First-principles data

Compound	Method	Result
Ir Σ7(123) GB with Cl substituted at its most crowded site	r²SCAN (our DFT code, on a learned potential's structure, coarse mesh)	E_seg per defect -1.88 eV; boundary energy γ 0.41 J/m^2
a Σ5(210) grain boundary in Cu with C in hole 2, in a 2-fold cell	r2SCAN	E_seg per defect -0.94 eV; boundary energy γ 0.48 J/m^2; excess free volume 0.568 angstrom; specific resistance 0.513 fΩ m²
a Σ5(210) grain boundary in Cu with S in hole 1 and S for its roomy atom	r²SCAN (VASP, on a learned potential's structure, mesh ang: 32)	E_seg per defect -1.41 eV
Ru (101̄4) GB (configuration 2) with a vacancy at its compressed site	PET-MAD (a learned potential)	E_seg per defect -1.67 eV; boundary energy γ 1.927 J/m^2; excess free volume 0.287 angstrom